{"compound": "Tm2InTe", "space_group": "Cmcm", "method": "r2SCAN+rVV10", "E_f [eV per atom]": -1.04}
{"compound": "AgPO3", "space_group": "C2/c", "method": "r²SCAN", "density [g/cm^3]": 4.75, "ΔE vs. competing phases [meV per atom]": 10, "energy of cohesion [eV per atom]": 4.65}
{"compound": "cubic Ir2CdS4", "space_group": "Fd-3m", "method": "r²SCAN", "G-modulus [GPa]": 45, "elastic modulus (E) [GPa]": 120}
{"compound": "hexagonal Mo8Al3N16", "space_group": "P63/mmc", "method": "r²SCAN", "average volume per atom [A^3/atom]": 9.5}